DFT results

Crystal  Theory  Remark  E_d on the upper terrace (hop mechanism) [eV]  Step-edge diffusion barrier (hopping along the step's foot) [eV]  Descent saddle-point energy for the hop mechanism, relative to the upper-edge adsorption site [eV]  ΔE_ES for the hopping mechanism, E_TS(descent) − E_TS(terrace) [eV]  Step-edge exchange barrier for downward transport, referenced to the adatom at the upper edge [eV]  Ehrlich–Schwöbel barrier via atomic exchange (saddle-point energy at the step minus that on the terrace) [eV]
a single Rh adatom at a close-packed step of Pt(100)  r2SCAN+rVV10  this method missed its lab check on barriers; functionals disagree on its spin  1.116  0.744  1.254  0.185  0.820  -0.249